First-principles data

- Au2Ga2Se3S (Pm): HSE06+D3 mean bond length between the Ga site and its 4 nearest neighbours 2.405 angstrom
- Ag2Ga2TeSe3 (C2): HSE06 mean bond length between the Ga site and its 4 nearest neighbours 2.480 angstrom
- GaSCl (P21/m): HSE06+D3 mean bond length between the Ga site and its 4 nearest neighbours 2.276 angstrom
- Ga3PAsSb (Cm): r2SCAN mean bond length between the Ga site and its 4 nearest neighbours 2.495 angstrom